* a 5-atom Sn cluster on bare α-Al2O3(0001), lowest heaped or upright form: r²SCAN+rVV10 shortest Sn-Sn distance within the cluster 2.76 Å, shortest distance to a surface O atom 2.22 Å, net Bader charge on the cluster 0.12 e, net Hirshfeld spin moment on the cluster 0.0 μB, adhesion energy against the free cluster frozen in this shape (positive if bound) 3.55 eV